Calculated properties

We ran r²SCAN+rVV10//rev-vdW-DF2 on H loss from cyclo[CCHCHCHCHCH]* to the surface, giving cyclo[CCCHCHCHCH]* + H*, on Ir(211) (remark: not checked against measurements) and found that its energy change of the surface reaction, each species adsorbed on its own is 0.06 eV.
When the etch step (*Si)SiCl3 + *Ge-Cl → *Si-*Ge + SiCl4(g), where the two that stay were already bonded before the step (SiCl4 leaving, with a neighbour's Cl; once the site has reacted with 2 HCl) on Si0.5Ge0.5(100)-(2×1), with one Cl on each dimer atom (1.22 nm² cell) is calculated with rev-vdW-DF2//r²SCAN+rVV10 (remark: r2SCAN+rVV10 missed its lab check on desorption; includes the strain of a crowded layer; one random arrangement of the alloy), the reaction energy to the separated products is 0.29 eV and the desorption energy of the product molecule is 0.14 eV.
We ran HSE06 on r²SCAN geometries on As-doped Si3Ge (P-4m2, 3.12% of Ge sites substituted, 3.8×10²⁰ cm⁻³) (ordered alloy, neutral dopants in a periodic supercell, undoped r2SCAN lattice parameters, without SOC) (remark: this method missed its lab check) and found that its optical effective mass for E ∥ c (pure host, rigid bands, equal electron count) is 0.350 m_e and its rigid-band optical mass m*_opt perpendicular to c of the undoped crystal at matched electron density is 0.470 m_e.
When the gas-phase dissociative ionization e⁻ + NS → N + S⁺ + 2 e⁻ is calculated with B2GP-PLYP-D3(BJ)//ωB97X-D3(BJ) (remark: not checked against measurements), the reaction threshold energy from thermochemistry at 0 K is 14.92 eV.
We ran r²SCAN+rVV10 on one Mo atom on free-standing pristine monolayer 1T-HfSe2 (at the transition state for passing through) and found that its E_def(sheet) is 4.19 eV.
We ran r2SCAN on an O atom (bonded to 2 In and 1 Ga; to 2 In, 1 Ga and 1 Zn without the defect; 1.95 Å from the defect) at an O vacancy (charge +2; the missing O was bonded to 1 In, 1 Ga and 1 Zn; nearest metals In at 2.1 Å, Zn at 2.2 Å, Ga at 2.4 Å, Zn at 2.9 Å and Zn at 3.0 Å) in amorphous InGaZnO4 (remark: not checked against measurements; a learned potential made the glass; without the cell's charged background, about 0.2 eV higher per unit of positive charge; with the core hole its sign may differ) and found that its initial-state O 1s core-level binding energy shift relative to the O average in the defect-free film is 0.12 eV and its initial-state O 1s core-level binding energy shift relative to the same atom in the defect-free structure is -0.13 eV.
When a single Ru adatom on W(110), with half a layer of O in threefold hollows (2×1) is calculated with r²SCAN+rVV10 (remark: this method missed its lab check on metal adatoms; the adatom is metastable, as it's lower once it enters or rearranges the surface), the energy change on adsorbing an isolated atom on the surface (negative if bound) is -4.965 eV.
When the transition structure for forming InCl2 and SiH3Cl from InCl3 and SiH3 by gas-phase abstraction (reaction path with spin multiplicity 2) is calculated with ωB97X-D3(BJ), the magnitude of ν_imag is 178 cm-1, the In–Si distance for the extra bond between the two reactants is 2.74 Å, the In-Si Mayer bond order (extra bond between the reactants) is 0.52, the q_Hirshfeld (first reactant fragment) is -0.10 e and the net spin population (α − β) on the first reactant moiety is 0.64.
When an ordered monolayer of the thiol C8H18S (R-SH → RS* + ½ H2, R = octyl) on bare Pt(111) surface (areal density 5 nm⁻², 1-molecule supercell) is calculated with optB88-vdW on rev-vdW-DF2 geometries (remark: not checked against measurements), the SAM formation energy per molecule vs the unfunctionalized surface and gas-phase precursor (negative if exothermic) is -2.19 eV.
We ran HSE06 on r²SCAN+rVV10 geometries on a free-standing (112) slab of tetragonal (P42/nmc) Hf0.5Zr0.5O2 with 8 cation layers (indexed with a = 3.6 Å, b = 3.6 Å, c = 5.2 Å, alternating Hf/Zr planes, -3% in-plane biaxial strain, unpassivated) (remark: not checked against measurements; the film left that phase as it relaxed, and what it became depends on the search) and found that its slab excess energy over the equally strained bulk, divided by the combined area of both faces is 1.370 J/m^2, its E − E_bulk(monoclinic P21/c, unstrained) is 552.0 meV per cation and its absolute vacuum-level difference between the two surfaces is 0.00 eV.
We ran PBEsol on a single Zn adatom on the Zn(0001) surface (remark: the same calculation in r2SCAN+rVV10 missed its lab check on barriers) and found that its lowest hopping diffusion barrier is 0.013 eV.
We ran ωB97M-V//ωB97X-D3(BJ) on the gas-phase unimolecular decomposition of the SiClBr2I cation to SiClBr2 + I⁺ (remark: not checked against measurements) and found that its dissociation energy (T = 0 K) is 3.59 eV.